Computed values

compound, space group, method, computed electronic band gap [eV]
BiInF6, P3, WC, 3.67